Compound, Space group, Case, Method, Remark, Result, experiment
WMoSe2Te2, Pm, -, LDA, -, computed smallest direct gap 1.147 eV, -
tetragonal PdPt, P4/nmm, "(100) surface, thickness t = 4.1 Å", LDA, -, work function 5.39 eV, -
rhombohedral ordered ZnS0.5Se0.5, R3m, "neutral S vacancy defect, 28-site supercell", PBE, -, computed widest gap near the Fermi level 1.960 eV; computed gap between filled and empty levels 1.960 eV, -
tetradymite-type Sb2SeTe2, -, "nanosheet, N = 2 layers", HSE03, -, ionization energy 4.88 eV, -
rock-salt InP, -, "C incorporated on the P sublattice, 1 out of 16", SevenNet-0 (machine-learned potential), -, substitution energy 3.63 eV, -
rhombohedral Cu3Ni2, R-3m, -, PBEsol, doubtful, largest spin moment on one atom 0.174 μB, -
tetragonal CoNiSi4, P4/mmm, "Cu incorporated on the Ni sublattice, 1 out of 4", r²SCAN, -, density of states within about 0.4 eV of the Fermi level 0.160 states/eV per atom, -
B3 OZn, -, -, PBE, -, bulk modulus 129 GPa, "OZn (hexagonal, P63mc): bulk modulus = 143 GPa (polycrystal, 293 K)"